Q: What does HSE12s+SOC give for Ti3Zn2Ga [Cmmm]?
A: The density of states within about 0.2 eV of the Fermi level is 0.657 states/eV per atom.

Q: What does r2SCAN give for hexagonal YHfCoAs2 [P6_3mc, no. 186]?
A: The formation energy is -1.19 eV per atom.

Q: What does optPBE-vdW give for Cs3KNiO4 [Cm]?
A: The magnetic moment is 0.22 μB per atom.

Task: estimate the HISS result for the (010) surface of monoclinic Ag2HgSnS3Te [Cm, no. 8] (12.3 Å thick).
Answer: calculated band gap 2.02 eV

Task: estimate the HSE06 result for the (001) surface of tetragonal NiAu [P4/nmm, no. 129] (20.8 Å thick) (remark: doubtful).
Answer: work function 4.79 eV

Q: What does r2SCAN give for Zn replacing Al (Zn(Al)) (site 1 of 2) in trigonal Cu5Al [P3m1, no. 156] (doped with 25% zinc)?
A: The density of states within about 0.4 eV of the Fermi level is 0.295 states/eV per atom.

Task: estimate the optB86b-vdW result for Zn replacing Ti (Zn(Ti)) in C15 TiCo2 [Fd-3m, no. 227] (1 out of 8) (remark: doubtful: it includes the strain energy of another functional's geometry).
Answer: substitution energy 0.92 eV

Task: estimate the MS-B86bl result for As substituting for Ag in AgInSe2 [R-3m] (1 in 13) (remark: doubtful: it includes the strain energy of another functional's geometry).
Answer: substitution energy -0.07 eV